Calculations on monoclinic SrMnF₅ (C2/c, monoclinic) with r2SCAN+U yield an electron effective mass of 8.50 m0.
Calculations on tetragonal Mg₂NbRh₄In (P4/mmm, tetragonal) with DFT (r2SCAN) yield a shear modulus μ of 73.4 GPa, a Young's modulus E of 193 GPa, a Poisson's ratio of 0.31, a density of 9.00 g/cm³, a bulk modulus of elasticity of 170 GPa and a universal elastic anisotropy (A_U) of 0.61.
With DFT (r2SCAN), we obtain for tetragonal VCu₅Al₂ (P4/mmm, tetragonal) a largest on-site spin moment (sphere-integrated) of 1.88 μ_B.
With r2SCAN+rVV10, we obtain for Tl2MnSiSe4 (I-42m) a net magnetic moment μ of 0.00 μB per atom.
With r2SCAN+U, we obtain for GaV2O4 (I41/amd) a free-carrier plasma frequency of 1.75 eV, a √⟨v_F²⟩ of 3.11 ×10⁵ m/s, a λ × ρ_0 of 50.6 ×10⁻¹⁶ Ω m², a ħω_p,min of 0.06 eV, a max. plasma freq. of 2.15 eV and a figure of merit ρλ along the optimal transport axis of 33.8 ×10⁻¹⁶ Ω m².
With DFT (r2SCAN), we obtain for trigonal CsBiCr₂O₈ (P3̄, trigonal) an enthalpy of formation of -1.84 eV atom⁻¹.
Calculations on tetragonal Ca₄Au₃Ge (I4/mmm, tetragonal) with DFT (r2SCAN) yield a V/N of 23.6 A^3/atom.
Calculations on Cd6FeO8 (I4/mmm) with r2SCAN+U yield a mean Bader atomic volume of cadmium of 14.5 Å^3, a mean Bader atomic volume of iron of 7.0 Å^3 and a mean Bader atomic volume of oxygen of 13.1 Å^3.
Calculations on monoclinic Ag₂Fe₂Cl₇ (P2₁, monoclinic) with r2SCAN+U+rVV10 yield a NN Fe–Cl separation of 2.19 angstrom and a NN Ag–Cl separation of 2.49 angstrom.
With DFT (r2SCAN), we obtain for monoclinic Pd₄Pt₃Ga (C2/m, monoclinic) a Re ε_r at 633 nm wavelength of -13 and an imaginary dielectric function ε_2(633 nm) of 20.
With DFT (r2SCAN), we obtain for tetragonal LiMgPb₂ (P4/mmm, tetragonal) a volume-normalized absorption cross section of a small nanosphere in water (400–700 nm) of 32 μm²/μm³ and a volume-normalized absorption cross section of a small nanosphere in water (700–1350 nm) of 0.65 μm²/μm³.
With r2SCAN+rVV10, we obtain for orthorhombic BiZr₄Te₃ (Pmmn, orthorhombic) a NN Zr–Te separation of 2.94 angstrom and a NN Bi–Zr separation of 3.00 angstrom.
Calculations on orthorhombic Sc₂Pd₅Ge (Pbam, orthorhombic) with DFT (r2SCAN) yield a density of electronic states at ε_F of 0.58 per eV per atom.
With DFT (r2SCAN), we obtain for La5Ga2Ge5 (C2/m) a V/N of 25.5 A^3/atom.
With DFT (r2SCAN), we obtain for Ca2AgGa3Al4 (P-4m2) a reflectance dip wavelength of 740 nm and a R_min at the reflectivity dip of 50 %.
With DFT (r2SCAN), we obtain for orthorhombic Ti₃Pd₂Pt₃ (Immm, orthorhombic) a shear modulus μ of 60.6 GPa, a Young's modulus E of 165 GPa, a Poisson's ratio of 0.36, a density of 12.7 g/cm³, a bulk modulus of elasticity of 198 GPa and a universal elastic anisotropy (A_U) of 1.7.